First-principles data

With PBEsol, we obtain for the SnS monolayer (SnS structure type) (in a form with the polar displacement turned along the zigzag axis, on the polar form's lattice) (remark: not checked against measurements) a relative energy (polar phase set to zero) of 1.85 meV per 4-atom cell.
Calculations on an SnS-type monolayer of GeSe (at +4% biaxial strain, in a form with no polar shift, on the polar form's lattice) with r2SCAN+rVV10 (remark: not checked against measurements) yield a relative energy (polar phase set to zero) of 742.88 meV per 4-atom cell.